{"formula": "Si(100)(2×1) with 0.5 ML OH and 0.5 ML H paired on each dimer, with OH confined to one side of the row", "case": "C atom (in C4F5; bonded to 2 F and C; 1.1 Å above the adsorbate-free surface's top heavy atom) of reacted hexafluorobutadiene (split into C4F5 (on Si) and F (on Si)), adsorption density 0.85 nm⁻²", "xc": "HSE06 ΔSCF on r²SCAN+rVV10 geometries", "remark": "not checked against measurements; other products may be lower; less sure, as electrons probably drifted into a level that the hole pulls down", "C 1s binding energy minus that of C bonded to 2 F and C in gaseous C4F6 [eV]": -2.45}
{"formula": "α-cristobalite SiO2(101) with 4.9 single silanols per nm²", "case": "C atom (in C2H5F4W; bonded to 3 H and C) of the adsorbed product of the step O-WF5* + BEt3 → O-WEtF4* + BEt2F (earlier: WF6 binds at O-H and loses F as HF), coverage 0.61 per nm²", "xc": "PBEsol ΔSCF on r²SCAN+rVV10 geometries", "remark": "not checked against measurements; the product may have lower forms", "core-level C 1s binding-energy shift (relative to C bonded to 3 H and C in gaseous BEt3) [eV]": -0.20}
{"formula": "bare Rh(111)", "case": "C atom (in C2H6Al; bonded to 3 H and Al) of reacted AlHMe2 (split into C2H6Al (on Rh) and H (on Rh)), coverage 1.01 per nm²", "xc": "r²SCAN ΔSCF on r²SCAN+rVV10 geometries", "remark": "not checked against measurements; other products may be lower", "core-level C 1s binding-energy shift (relative to C bonded to 3 H and Al in gaseous AlHMe2, after adding the adsorbate-free surface's work function) [eV]": -1.24, "initial-state part of the C 1s shift (relative to C bonded to 3 H and Al in gaseous AlHMe2, after adding the adsorbate-free surface's work function) [eV]": 0.75, "final-state (screening) part of the C 1s shift (relative to C bonded to 3 H and Al in gaseous AlHMe2, after adding the adsorbate-free surface's work function) [eV]": -1.99}
{"formula": "amorphous Al2O3 with 7.2 OH groups/nm²", "case": "C atom (bonded to 3 H and Ga; one of 3 alike) of intact adsorbed GaMe3, adsorption density 0.90 nm⁻²", "xc": "PBEsol ΔSCF on r²SCAN+rVV10 geometries", "remark": "not checked against measurements; one small patch, and a learned potential made the glass; the surface is metastable, as it has a lower form; a bond of the surface opens", "chemical shift ΔE_b of the C 1s core level relative to C with 3 H and one Ga as bonded neighbours in an isolated Ga(CH3)3 molecule [eV]": -1.45}
{"formula": "clean Ir(111) surface", "case": "C atom (in C14H17Ru; bonded to H, 2 C and Ru; one of 7 alike) of the adsorbed product of the step Ru(EtCp)2 → C14H17Ru* + H* (Ru(EtCp)2 dissociates at a C-H bond of an ethyl's CH3), adsorption density 0.98 nm⁻²", "xc": "RPBE ΔSCF on r²SCAN+rVV10 geometries", "remark": "not checked against measurements; the product may have lower forms; a charge-transfer final state, so the main line may lie higher", "E_B(C 1s) + Φ(adsorbate-free surface) − E_B(C 1s of C bonded to H, 2 C and Ru in gaseous Ru(EtCp)2, heavy neighbors at 1.43, 1.43 and 2.18 Å) [eV]": 0.38}
{"formula": "hydroxylated m-HfO2(-111) with terminal and bridging OH coverages of 2.3 and 2.3 nm⁻²", "case": "C atom (bonded to 3 H and C) of intact adsorbed acetic acid, adsorption density 0.76 nm⁻²", "xc": "PBEsol ΔSCF on r²SCAN+rVV10 geometries", "remark": "not checked against measurements; at best metastable, as a reacted form is lower", "C 1s binding energy minus that of C bonded to 3 H and C in gaseous AcOH [eV]": -0.86}
{"formula": "bare (001) surface of C54-TiSi2", "case": "C atom (bonded to 3 H and C) of intact adsorbed GaEt3, adsorption density 0.64 nm⁻²", "xc": "r²SCAN ΔSCF on r²SCAN+rVV10 geometries", "remark": "not checked against measurements; the thin slab distorts; the surface is metastable, as it has a lower form; at best metastable, as a reacted form is lower", "C 1s core-level shift vs. C bonded to 3 H and C in gaseous TEGa (adsorbate-free surface work function added) [eV]": -1.51, "initial-state part of the C 1s shift (relative to C bonded to 3 H and C in gaseous GaEt3, after adding the adsorbate-free surface's work function) [eV]": 0.41, "final-state (screening) part of the C 1s shift (relative to C bonded to 3 H and C in gaseous GaEt3, after adding the adsorbate-free surface's work function) [eV]": -1.92}
{"formula": "cubic carbon (C)", "sg": "#227", "case": "pair made of N at a substitutional site and the vacancy, charge +1, atom: C with 1 N at 1.48 Å and 3 C at 1.53 to 1.55 Å, 1.5 Å from the defect", "xc": "r²SCAN ΔSCF", "remark": "such values missed their lab check", "change in carbon 1s binding energy from its perfect-crystal value [eV]": 1.30, "C 1s BE shift due to initial-state effects, relative to the perfect lattice [eV]": 1.28, "ΔE_B(C 1s) due to final-state effects (vs. the pristine host) [eV]": 0.02}
{"formula": "Ru(0001) slab with an ordered (2×2) overlayer of O adatoms in threefold hcp positions (¼ monolayer)", "case": "C atom (in C2H6Al; bonded to 3 H and Al) of reacted AlMe3 (split into C2H6Al (on O and Ru) and CH3 (on Ru)), adsorption density 0.99 nm⁻²", "xc": "r²SCAN ΔSCF on r²SCAN+rVV10 geometries", "remark": "not checked against measurements; other products may be lower", "C 1s binding energy shift relative to C bonded to 3 H and Al in gas-phase trimethylaluminum, with the work function of the adsorbate-free surface added [eV]": -0.79, "initial-state part of the C 1s shift (relative to C bonded to 3 H and Al in gaseous AlMe3, after adding the adsorbate-free surface's work function) [eV]": 0.98, "final-state (screening) part of the C 1s shift (relative to C bonded to 3 H and Al in gaseous AlMe3, after adding the adsorbate-free surface's work function) [eV]": -1.77}
{"formula": "bare RuAl(110) surface", "case": "C atom (bonded to 2 H, C and Ga, and to Ru of the surface) of intact adsorbed GaEt3, adsorption density 1.00 nm⁻²", "xc": "PBEsol ΔSCF on r²SCAN+rVV10 geometries", "remark": "not checked against measurements; partly dissociated, with a bond stretched by over 18%; at best metastable, as a reacted form is lower", "core-level C 1s binding-energy shift (relative to C bonded to 2 H, C and Ga in gaseous GaEt3, after adding the adsorbate-free surface's work function) [eV]": -1.10}
{"formula": "clean Mo(110) surface", "case": "C atom (bonded to H and 2 C, and to Mo of the surface; one of 2 alike) of intact adsorbed RuCp2, adsorption density 0.89 nm⁻²", "xc": "r²SCAN ΔSCF on r²SCAN+rVV10 geometries", "remark": "not checked against measurements; partly dissociated, with a bond stretched by over 18%", "work-function-corrected C 1s BE shift (adsorbate-free surface Φ added) relative to C bonded to H, 2 C and Ru in gas-phase Ru(C5H5)2 [eV]": -1.61, "initial-state part of the C 1s shift (relative to C bonded to H, 2 C and Ru in gaseous RuCp2, after adding the adsorbate-free surface's work function) [eV]": 0.92, "final-state (screening) part of the C 1s shift (relative to C bonded to H, 2 C and Ru in gaseous RuCp2, after adding the adsorbate-free surface's work function) [eV]": -2.53}
{"formula": "SiO2 on the {0001} faces of 4H-SiC (structural model 4)", "case": "C atom (bonded to 1 C at 1.65 Å and 3 Si at 1.89 to 1.94 Å; 1.1 Å from the defect's centre; 1.3 Å into the 4H-SiC from the interface at the Si face (0001) of 4H-SiC) at a regular C-C bond with added H (charge +1; 0.2 Å into the 4H-SiC from the interface at the Si face (0001) of 4H-SiC) in a stack", "xc": "HSE06 ΔSCF", "remark": "atoms' shifts narrowly missed their lab check; one small model of the interface; the passivant doesn't stay bonded at the defect", "ΔE_B(C 1s) relative to the mean E_B inside the 4H-SiC without the defect [eV]": 1.40}
{"formula": "clean W(110) surface", "case": "C atom (bonded to H and 2 C, and to 2 W of the surface; C-C 1.46 to 1.47 Å, C-surface W 2.43 to 2.45 Å; one of 2 alike) of intact adsorbed PhSH, adsorption density 0.88 nm⁻²", "xc": "r²SCAN ΔSCF on r²SCAN+rVV10 geometries", "remark": "not checked against measurements; at best metastable, as a reacted form is lower", "core-level C 1s binding-energy shift (relative to C bonded to H and 2 C in gaseous PhSH, 1.39 and 1.40 Å from its heavy neighbours, after adding the adsorbate-free surface's work function) [eV]": -0.61, "initial-state part of the C 1s shift (relative to C bonded to H and 2 C in gaseous PhSH, 1.39 and 1.40 Å from its heavy neighbours, after adding the adsorbate-free surface's work function) [eV]": 2.19, "final-state (screening) part of the C 1s shift (relative to C bonded to H and 2 C in gaseous PhSH, 1.39 and 1.40 Å from its heavy neighbours, after adding the adsorbate-free surface's work function) [eV]": -2.80}
{"formula": "clean Pt(111) surface", "case": "C atom (in C2H6N; bonded to 3 H and N; one of 2 alike) of the adsorbed product of the step SiMe3(NMe2) → SiMe3* + NMe2*, adsorption density 0.94 nm⁻²", "xc": "r²SCAN ΔSCF on r²SCAN+rVV10 geometries", "remark": "not checked against measurements; the program warned about the relaxation's electronic state; the product may have lower forms", "C 1s binding energy plus the adsorbate-free surface's work function, minus the 1s binding energy of C bonded to 3 H and one N in gas-phase Me3SiNMe2 [eV]": -0.61, "initial-state contribution to ΔE_B(C 1s), referred to the vacuum level by adding the adsorbate-free slab's work function, relative to the C site with one N and 3 H neighbors in (CH3)3SiN(CH3)2(g) [eV]": 1.98, "ΔBE_final(C 1s) (screening term, vs C bonded to 3 H and N in gas-phase Me3SiNMe2, adsorbate-free surface WF added) [eV]": -2.59}
{"formula": "ZrO2(-111) (monoclinic, clean surface)", "case": "C atom (bonded to 2 O and C, and to O of the surface) of intact adsorbed acetic acid, adsorption density 0.75 nm⁻²", "xc": "PBEsol ΔSCF on r²SCAN+rVV10 geometries", "remark": "not checked against measurements; at best metastable, as a reacted form is lower", "C 1s binding energy minus that of C bonded to 2 O and C in gaseous AcOH [eV]": -0.78}
{"formula": "β-Si3N4(0001) termination carrying 6.0 NH2 + 6.0 NH per nm²", "case": "C atom (in CH3O3S, which has no bond to the surface; bonded to 3 H and S) of reacted MeSO3H (split into CH3O3S (with no bond to the surface) and H (on N)), adsorption density 0.67 nm⁻²", "xc": "PBEsol ΔSCF on r²SCAN+rVV10 geometries", "remark": "not checked against measurements; other products may be lower", "C 1s XPS chemical shift vs. gas-phase CH3SO3H (C bonded to 3 H and S) [eV]": -2.56}
{"formula": "CoSi2(111) (bare, Si-Co-Si termination)", "case": "C atom (bonded to 2 F, and to Si and Co of the surface) of intact adsorbed CF2, adsorption density 0.91 nm⁻²", "xc": "PBEsol ΔSCF on r²SCAN+rVV10 geometries", "remark": "not checked against measurements; at best metastable, as a reacted form is lower", "C 1s binding energy shift relative to C bonded to 2 F in gas-phase CF2, with the work function of the adsorbate-free surface added [eV]": -6.16}
{"formula": "monoclinic HZO (HfZrO4)", "sg": "#7", "case": "pair made of an Al-on-Zr substitution and a C-on-O substitution, polar orthorhombic phase, Hf and Zr in alternate (001) planes, charge +3, on the O site with 2 Zr at 2.04 to 2.16 Å and 1 Hf at 2.13 Å, atom: C with 2 O at 1.29 to 1.31 Å and 1 Al at 1.96 Å, part of the defect", "xc": "r²SCAN ΔSCF", "remark": "such values missed their lab check; less sure, as charge may have moved towards the hole", "ΔE_B(C 1s) relative to C_O (q = -2) [eV]": 8.62, "final-state screening term in ΔE_B(C 1s) relative to C_O(q = -2) [eV]": 1.28}
{"formula": "bare Co(0001)", "case": "C atom (bonded to H and 2 C) of intact adsorbed aniline, coverage 1.19 per nm²", "xc": "RPBE ΔSCF on r²SCAN+rVV10 geometries", "remark": "not checked against measurements", "C 1s core-electron binding energy shift (ΔCEBE) relative to C attached to H and 2 C in an isolated aniline molecule (adjacent heavy atoms at 1.39 and 1.39 Å), after adding the adsorbate-free slab's work function [eV]": -0.45}
{"formula": "bare NiAl(110)", "case": "C atom (bonded to 3 H and N; one of 3 alike) of intact adsorbed AlH3(NMe3), coverage 1.08 per nm²", "xc": "RPBE ΔSCF on r²SCAN+rVV10 geometries", "remark": "not checked against measurements; the hole is probably overscreened in this small cell; a charge-transfer final state, so the main line may lie higher", "core-level C 1s binding-energy shift (relative to C bonded to 3 H and N in gaseous AlH3(NMe3), after adding the adsorbate-free surface's work function) [eV]": -0.32}